PBE0-D3(BJ)//ωB97X-D3(BJ) predicts that the gas-phase dissociative electron attachment e⁻ + SiMe2Cl2 → SiMe2Cl + Cl⁻ (remark: not checked against measurements) has a 0 K thermochemical limit for the reaction of 1.31 eV. PBE0-D3(BJ)//ωB97X-D3(BJ) gives the gas-phase dissociative ionization e⁻ + BH2(OSiMe3) → BH(OSiMe3) + H⁺ + 2 e⁻ (remark: not checked against measurements) a 0 K thermochemical limit for the reaction of 17.80 eV. r²SCAN-D4//ωB97X-D3(BJ) gives the electron-induced heterolytic dissociation AuCl(C2H4) → AuCl⁻ + C2H4⁺ in the gas phase (remark: not checked against measurements) a 0 K thermochemical limit for the reaction of 10.24 eV. CCSD(T)//ωB97X-D3(BJ) gives the gas-phase dissociative electron attachment e⁻ + GeMeBr3 → GeMeBr2 + Br⁻ (remark: not checked against measurements) a 0 K thermochemical limit for the reaction of 0.11 eV. PBE0-D3(BJ)//ωB97X-D3(BJ) predicts that the gas-phase dissociative electron attachment e⁻ + AlCl2(OiPr) → AlCl(OiPr) + Cl⁻ (remark: not checked against measurements) has a 0 K thermochemical limit for the reaction of 1.38 eV. B2GP-PLYP-D3(BJ)//ωB97X-D3(BJ) gives the gas-phase ion-pair formation e⁻ + MoCl5(NHMe2) → MoCl4(NHMe2)⁺ + Cl⁻ + e⁻ (remark: not checked against measurements) a 0 K thermochemical limit for the reaction of 6.42 eV. B2GP-PLYP-D3(BJ)//ωB97X-D3(BJ) gives the gas-phase dissociative electron attachment e⁻ + ZnH(OiPr) → ZnH⁻ + OiPr (remark: not checked against measurements) a 0 K thermochemical limit for the reaction of 3.14 eV. r²SCAN-D4//ωB97X-D3(BJ) predicts that electron-impact ion-pair formation from gas-phase B(O)H giving H⁺ and BO⁻ (remark: not checked against measurements) has a 0 K thermochemical limit for the reaction of 15.86 eV. ωB97M-V//ωB97X-D3(BJ) predicts that the gas-phase dissociative electron attachment e⁻ + NMe2Pr → (CH3)2NCHCH2CH3⁻ + H (parent molecule: N,N-dimethylpropylamine) (remark: not checked against measurements) has a 0 K thermochemical limit for the reaction of 4.13 eV. CCSD(T)//ωB97X-D3(BJ) gives the gas-phase dissociative ionization e⁻ + nOctSH → CH2CH2CH2CH2CH2CH2SH + C2H5⁺ + 2 e⁻ (parent molecule: 1-octanethiol) (remark: not checked against measurements) a 0 K thermochemical limit for the reaction of 11.84 eV. CCSD(T)//ωB97X-D3(BJ) predicts that the gas-phase DEA channel ZnCl2(NH3) + e⁻ → ZnCl2⁻ + NH3 (remark: not checked against measurements) has a 0 K thermochemical limit for the reaction of -0.15 eV. r²SCAN-D4//ωB97X-D3(BJ) predicts that the gas-phase dissociative electron attachment e⁻ + FeOF2 → FeOF + F⁻ (remark: not checked against measurements; the double hybrid and the other functionals disagree; a ground state's spin is unsure) has a 0 K thermochemical limit for the reaction of 0.76 eV.